Calculated properties

We ran r²SCAN+rVV10 on aluminium arsenide (Pbca) and found that its magnetic moment per atom is 0.00 Bohr magnetons per atom.
When Ca2Ge3O8(31-1) (C2/m) is calculated with r2SCAN, the surface energy γ is 0.82 J m-2.
We ran r²SCAN+rVV10 on the (111) surface of Ta14S29 (P1) and found that its surface energy γ is 0.74 J m-2.
When SiB6CP6 (R3m) is calculated with r²SCAN+rVV10, the V/N is 11.4 Å^3/atom.
When Ba4Sc3TcO12 (Im-3m) is calculated with r2SCAN, the orientationally averaged coefficient of linear thermal expansion αL at 300 K from fully quasiharmonic r²SCAN calculations is 10.2 ppm/°C and the r²SCAN fraction of the positive part of CTE(300 K) compensated by modes with γi < 0 is 0.00 %.
When Na5Nd4Cu(BO3)6 (Cm) is calculated with HSE06 (remark: 4f levels left out), the computed min. direct gap is 4.66 eV.
We ran r²SCAN+rVV10 on RbCa2AsI2 (P-3m1) and found that its V/N is 34.9 Å^3/atom.
We ran r2SCAN on Co2NiGe3 (Pnma) and found that its compression modulus is 153 GPa.
We ran HSE06 on WTe2SO12 (P-1) and found that its computed min. direct gap is 1.88 eV.
We ran r2SCAN on GaTaNb4O12 (Cmmm) and found that its V/N is 11.5 Å^3/atom.
We ran r²SCAN+rVV10 on BaIr2Al2 (P4/nmm) and found that its shear modulus is 37 GPa and its Young's modulus is 91 GPa.
We ran r²SCAN+rVV10 on DyAl2Si2 (P-3m1) and found that its shear modulus is 48 GPa and its Young's modulus is 122 GPa.
When Cd2GeSiP4 (I-4) is calculated with r2SCAN, the shear modulus is 41 GPa and the Young's modulus is 104 GPa.
When srilankite ZrTi2O6 is calculated with r2SCAN, the magnetic moment per atom is 0.00 Bohr magnetons per atom.
We ran r2SCAN on In2(CN2)3 (P63/mcm) and found that its shear modulus is 16 GPa and its Young's modulus is 44 GPa.
When NaSiNS(010) (Pca21) is calculated with r2SCAN, the surface energy γ is 0.17 J m-2.